At the r²SCAN level, Sc$_{18}$CO$_{6}$N$_{11}$ (#25) shows a density of 4.38 g/cm^3, a decomposition energy (negative if stable) of -1 meV per atom, an E$_{coh}$ of 6.70 eV/atom and a D(E$_{F}$) of 0.18 per eV per atom. According to optB86b-vdW, (NH4)2PbBiTe2F3 (R3m) has a density of 4.77 g/cm^3 and a decomposition energy (negative if stable) of 41 meV per atom. According to r2SCAN+rVV10, Hg$_{2}$PoTe (#10) has a density of 8.92 g/cm^3, a decomposition energy (negative if stable) of 14 meV per atom and an E$_{coh}$ of 1.70 eV/atom. At the r²SCAN level, ThCoGe (Pnma) shows a density of 10.49 g/cm^3, a decomposition energy (negative if stable) of 51 meV per atom, an E$_{coh}$ of 5.40 eV/atom and a D(E$_{F}$) of 0.16 per eV per atom. At the r2SCANh level, CdGe$_{7}$P$_{2}$ (#119) shows a density of 5.01 g/cm^3 and a decomposition energy (negative if stable) of 42 meV per atom. At the r²SCAN level, Ti$_{4}$Fe$_{5}$Sb$_{4}$ (#215) shows a density of 7.37 g/cm^3, a decomposition energy (negative if stable) of 69 meV per atom, an E$_{coh}$ of 4.30 eV/atom and a D(E$_{F}$) of 0.48 per eV per atom. At the rev-vdW-DF2 level, B2OS2 (P-3m1) shows a density of 2.61 g/cm^3 and a decomposition energy (negative if stable) of 7 meV per atom. According to r2SCAN+rVV10, TiSnO$_{3}$ (#160) has a density of 5.72 g/cm^3, a decomposition energy (negative if stable) of 104 meV per atom and an E$_{coh}$ of 5.90 eV/atom. According to r²SCAN, Na$_{4}$Ag$_{2}$O (#129) has a density of 4.31 g/cm^3, a decomposition energy (negative if stable) of 114 meV per atom, an E$_{coh}$ of 2.34 eV/atom and a D(E$_{F}$) of 0.17 per eV per atom. According to r2SCAN+rVV10, NaIn5Te8 (I-4m2) has a density of 5.29 g/cm^3, a decomposition energy (negative if stable) of 37 meV per atom and an E$_{coh}$ of 2.93 eV/atom. In the lab, CaSc2O4 (Pnma) shows a density of 3.89 g/cm³. At the r²SCAN level, calcium scandate (#62) shows a density of 3.92 g/cm^3, a decomposition energy (negative if stable) of -17 meV per atom and an E$_{coh}$ of 6.76 eV/atom. At the PBEsol level, Cr$_{3}$Co$_{2}$SiN (#227) shows a density of 7.52 g/cm^3, a decomposition energy (negative if stable) of -20 meV per atom and a D(E$_{F}$) of 1.09 per eV per atom. According to r2SCAN+U, TaV$_{3}$O$_{6}$ (#146) has a density of 6.59 g/cm^3 and a decomposition energy (negative if stable) of -15 meV per atom. According to r²SCAN, PtGeO$_{4}$ (#65) has a density of 9.07 g/cm^3, a decomposition energy (negative if stable) of 41 meV per atom and an E$_{coh}$ of 4.67 eV/atom. At the r2SCAN+rVV10 level, TaWAs$_{2}$ (#187) shows a density of 12.88 g/cm^3, a decomposition energy (negative if stable) of 154 meV per atom, an E$_{coh}$ of 5.96 eV/atom and a D(E$_{F}$) of 0.47 per eV per atom. According to r²SCAN, Sc$_{2}$WC$_{2}$N (#194) has a density of 7.74 g/cm^3, a decomposition energy (negative if stable) of 20 meV per atom, an E$_{coh}$ of 7.03 eV/atom and a D(E$_{F}$) of 0.53 per eV per atom. At the r2SCAN+U+rVV10 level, PtVF$_{8}$ (#53) shows a density of 5.55 g/cm^3 and a decomposition energy (negative if stable) of 43 meV per atom. According to r²SCAN, Ba2Bi2O (Pccm) has a density of 6.15 g/cm^3, a decomposition energy (negative if stable) of 180 meV per atom, an E$_{coh}$ of 3.72 eV/atom and a D(E$_{F}$) of 0.407 per eV per atom. According to r2SCAN+U, LaCuO$_{3}$ (#62) has a density of 6.50 g/cm^3. According to r2SCAN+rVV10, GeSb2Te (P63mc) has a density of 6.07 g/cm^3, a decomposition energy (negative if stable) of 38 meV per atom and an E$_{coh}$ of 3.06 eV/atom. At the r2SCAN+rVV10 level, Y$_{3}$Sn$_{2}$SbTe$_{8}$ (#12) shows a density of 5.65 g/cm^3, a decomposition energy (negative if stable) of 53 meV per atom and an E$_{coh}$ of 3.99 eV/atom. Measurements on LaB3O6 (C2/c) find a density of 4.2 g/cm³ (single crystal, X-ray density, X-ray diffraction). At the r²SCAN level, alpha-lanthanum metaborate shows a density of 4.20 g/cm^3 and an E$_{coh}$ of 6.93 eV/atom. At the r²SCAN level, OsIrAl2 (Fm-3m) shows a density of 13.52 g/cm^3, a decomposition energy (negative if stable) of 3 meV per atom, an E$_{coh}$ of 6.39 eV/atom and a D(E$_{F}$) of 0.40 per eV per atom. At the r2SCAN+rVV10 level, Cs6Rb2AuTl6In5 (R-3c) shows a density of 5.88 g/cm^3, a decomposition energy (negative if stable) of 7 meV per atom and an E$_{coh}$ of 2.14 eV/atom.